* Cu4ZnCdGe2Te8 in C2: SG4 mixing enthalpy with respect to C2 Cu2CdGeTe4 and C2 Cu2ZnGeTe4 2.174 meV/atom